Calculated properties

Q: What does r²SCAN, with HSE06's ε∞ give for CrP2O7 [P21]?
A: The highest piezoelectric coupling k² for thickness-longitudinal vibration is 1.3 %, the maximum piezoelectric voltage constant g_33 is 49.0 mV m/N, the maximum piezoelectric energy-harvesting FOM (e31,f)²/(ε_0ε_r) is 2.5 GPa and the largest squared coupling factor of the thickness-shear mode is 1.9 %.